DFT results

[harmonic transition-state theory on optB88-vdW//rev-vdW-DF2] loss of one O atom from adsorbed CH3O to the surface, forming CH3* and O*, on Al-terminated RuAl(100) (remark: the same calculation in rev-vdW-DF2 missed its lab check on barriers): log₁₀ of the forward rate constant kf (s⁻¹) at 200 °C = -2.8, log₁₀ of the forward rate constant kf (s⁻¹) at 300 °C = 0.2, log₁₀ of the forward rate constant kf (s⁻¹) at 400 °C = 2.3, log10(k_rev/s⁻¹) at 300 °C, per site at unit coverages = -8.3